Computed values

* gas-phase ligand exchange between TaH(CH₃)₂Cl₂ and AlH₃ to form TaH₂(CH₃)Cl₂ and AlH₂(CH₃): PBE0-D3(BJ)//ωB97X-D3(BJ) (remark: not checked against measurements) Δ_rH(298 K) 4.6 kJ mol⁻¹
* the gas-phase protolysis Ga(C2H5)2(NH2) + NH3 → Ga(C2H5)(NH2)2 + C2H6: PW6B95-D3(BJ)//ωB97X-D3(BJ) Δ_rH(298 K) -56.2 kJ mol⁻¹
* abstraction Zn(C₂H₅)₂(g) + O(g) → Zn(C₂H₄)(C₂H₅)(g) + OH(g): PBE0-D3(BJ)//ωB97X-D3(BJ) Δ_rH(298 K) -47.9 kJ mol⁻¹
* gas-phase protolysis Ir(cod)Cp + HCl → Ir(cod)Cl + CpH, cod: 1,5-cyclooctadiene: ωB97M-V//ωB97X-D3(BJ) (remark: this method missed its lab check on transition metals' reaction enthalpies) Δ_rH(298 K) 110.4 kJ mol⁻¹, Gibbs free energy change for the reaction at 100 °C and 1 bar 93.4 kJ mol⁻¹, Gibbs free energy change for the reaction at 200 °C and 1 bar 89.0 kJ mol⁻¹, Gibbs free energy change for the reaction at 300 °C and 1 bar 84.7 kJ mol⁻¹, Gibbs free energy change for the reaction at 400 °C and 1 bar 80.5 kJ mol⁻¹
* abstraction Hf(CH₃O)₄(g) + O(g) → Hf(CH₃O)₃(HCHO)(g) + OH(g): ωB97M-V//ωB97X-D3(BJ) (remark: this method missed its lab check on transition metals' reaction enthalpies) Δ_rH(298 K) -37.5 kJ mol⁻¹, Gibbs free energy change for the reaction at 100 °C and 1 bar -60.1 kJ mol⁻¹, Gibbs free energy change for the reaction at 200 °C and 1 bar -66.7 kJ mol⁻¹, Gibbs free energy change for the reaction at 300 °C and 1 bar -73.5 kJ mol⁻¹, Gibbs free energy change for the reaction at 400 °C and 1 bar -80.3 kJ mol⁻¹
* gas-phase ligand exchange Ni(dmap)2 + AlH3 → NiH(dmap) + AlH2(dmap), dmap: 1-dimethylamino-2-propoxide: PW6B95-D3(BJ)//ωB97X-D3(BJ) (remark: not checked against measurements) Δ_rH(298 K) -64.7 kJ mol⁻¹
* gas-phase protolysis Pt(CH3)2CpCl + HCl → Pt(CH3)CpCl2 + CH4: CCSD(T)//ωB97X-D3(BJ) (remark: the same calculation in ωB97M-V missed its lab check on transition metals' reaction enthalpies) Δ_rH(298 K) -41.5 kJ mol⁻¹
* gas-phase silylation Cu(acac)2 + SiH₂Cl₂ → Cu(SiHCl₂)(acac) + Hacac, Hacac: acetylacetone (enol), acac: acetylacetonate: PW6B95-D3(BJ)//ωB97X-D3(BJ) (remark: not checked against measurements) Δ_rH(298 K) 109.5 kJ mol⁻¹
* gas-phase protolysis Ru(CH3)Cp(CO)2 + HBr → RuCpBr(CO)2 + CH4: PW6B95-D3(BJ)//ωB97X-D3(BJ) (remark: the same calculation in ωB97M-V missed its lab check on transition metals' reaction enthalpies) Δ_rH(298 K) -131.7 kJ mol⁻¹
* protonolysis reaction SiBr₃OH(g) + H₂O(g) → SiBr₂(OH)₂(g) + HBr(g): PW6B95-D3(BJ)//ωB97X-D3(BJ) Δ_rH(298 K) -26.0 kJ mol⁻¹
* gas-phase ligand exchange MoO2I2 + Al(N(CH3)2)3 → MoO2(N(CH3)2)I + Al(N(CH3)2)2I: PBE0-D3(BJ)//ωB97X-D3(BJ) (remark: not checked against measurements) Δ_rH(298 K) -64.3 kJ mol⁻¹
* the gas-phase protolysis Nb(CH3)3Cl2 + HI → Nb(CH3)3ClI + HCl: r2SCAN-D4//ωB97X-D3(BJ) (remark: the same calculation in ωB97M-V missed its lab check on transition metals' reaction enthalpies) Δ_rH(298 K) 21.5 kJ mol⁻¹
* PtF₅ + SiCl₃F abstraction channel of the gas-phase PtF₆ + SiCl₃ reaction: r2SCAN-D4//ωB97X-D3(BJ) (remark: the same calculation in ωB97M-V missed its lab check on transition metals' reaction enthalpies; strong spin-orbit coupling is left out) Δ_rH(298 K) -366.3 kJ mol⁻¹
* protonolysis reaction SiCl₃F(g) + HF(g) → SiCl₂F₂(g) + HCl(g): PW6B95-D3(BJ)//ωB97X-D3(BJ) Δ_rH(298 K) -53.0 kJ mol⁻¹
* gas-phase ligand exchange Ru(C2H5)Cp(CO)2 + SiH2I2 → RuCpI(CO)2 + SiH2ICH2CH3: r2SCAN-D4//ωB97X-D3(BJ) (remark: not checked against measurements) Δ_rH(298 K) -61.1 kJ mol⁻¹
* the gas-phase oxidative addition Mo(EtCp)2 + H2O → MoH(EtCp)2(OH): r2SCAN-D4//ωB97X-D3(BJ) (remark: the same calculation in ωB97M-V missed its lab check on transition metals' reaction enthalpies) Δ_rH(298 K) -113.2 kJ mol⁻¹